DFT results

formula, system, functional, remark, Si-29 contact hyperfine constant [MHz], ²⁹Si anisotropic hyperfine parameter b (with A∥ = a + 2b) [MHz]
Si (elemental silicon), "interstitial Mn atom (Mn_{i}), charge 0, spin 3/2, about C3v symmetry, nucleus: Si with 4 Si at 2.34 to 2.42 Å and 1 Mn at 2.43 Å, 2.43 Å from the atom with the most spin, mean of 3 alike", HSE, the isotropic part lacks core polarization, 24.6, 1.98